| Crystal | Symmetry | Method | Result |
|---|---|---|---|
| SrPtSbO6 | #149 | DFT-r2SCAN | unscreened Drude plasma energy 0.93 eV; lowest principal unscreened plasma frequency 0.82 eV; lowest volume plasmon energy E_p 0.91 eV; spectral width of the transmission window above the plasmon 0.23 eV; solar absorptance at zero transmittance 85 %; visible transmittance T_vis at a film thickness of 10 nm 92 % |
| Sr2Pt4Sb3As | #115 | DFT-r2SCAN | unscreened Drude plasma energy 4.10 eV; lowest principal unscreened plasma frequency 2.69 eV; lowest volume plasmon energy E_p 14.07 eV; localized surface plasmon resonance quality factor −ε_1/ε_2 at 633 nm 0.30; solar absorptance at zero transmittance 42 %; visible transmittance T_vis at a film thickness of 10 nm 40 % |